{"compound": "α-aluminum oxide", "space_group": "R-3c", "system": "C–vacancy complex (C_Al–V_Al), charge 0, spin 1, about C1 symmetry, nucleus: O with 3 Al at 1.87 to 1.94 Å, 9.36 Å from the atom with the most spin", "method": "HSE06", "remark": "the ground state is unsure", "smallest-magnitude principal value of the ¹⁷O hyperfine tensor [MHz]": 35.1, "intermediate-magnitude principal value of the ¹⁷O hyperfine tensor [MHz]": 35.5, "¹⁷O HFC principal value Aii (greatest in magnitude) [MHz]": -148, "core contribution to the ¹⁷O Fermi contact term [MHz]": 51.1}